{"formula": "bare Mo(110) surface versus a methylated amorphous SiO2 surface used to model SiOCH, with 2.8 Si-CH3 and 1.4 OH per nm²", "case": "initial uptake of bis(ethylcyclopentadienyl)ruthenium after the inhibitor butanal (100 Pa; a full layer wherever it stays), precursor supplied at 10 Pa", "xc": "transition-state theory on r2SCAN+rVV10 (no better than guessing on published processes)", "remark": "this method missed its lab check on sticking probabilities; first steps on ideal surfaces, not a film's selectivity; one patch of a glass that a learned potential made; the slab may have a lower form; this approach missed its lab check on selectivity; uptake on Mo(110) may be too high; uptake on SiOCH may be too high", "log10 of the uptake selectivity for Mo(110) over SiOCH (ratio of rates) at 250 °C": -6.7, "log10 of the uptake selectivity for Mo(110) over SiOCH (ratio of rates) at 350 °C": -6.5}